Calculated properties

Q: What does PBE give for Au2Cu3Al5 (C2/m)?
A: The formation energy is -0.26 eV per atom.

Task: estimate the SevenNet-l3i5 (machine-learned potential) result for WTiGe2Si2 (F222, #22).
Answer: formation energy -0.33 eV per atom

Q: What does PBE give for InAg (C2/m, #12)?
A: The formation energy is 0.02 eV per atom.

Task: estimate the PET-OMat-S (machine-learned potential) result for LaRbSi4 (C2221, #20).
Answer: formation energy -0.14 eV per atom